First-principles data

At the HSE06 level, In2AlAsP2 (P3m1) (under 2 GPa pressure) shows a calculated bandgap energy of 1.52 eV.